Computed values

HfSnO4 (space group Pm) was studied in DFT (PBEsol), where its mean distance between the tin site and the 7 closest atoms equals 2.174 angstrom.

Sn2P3O10 (space group Cm) was studied in r2SCAN meta-GGA, where its mean distance between the tin site and the 7 closest atoms equals 2.517 angstrom.